Simulation summary

Zr2ZnGa3 (space group R-3m, rhombohedral) by rev-vdW-DF2 -> heat of formation -0.50 eV/atom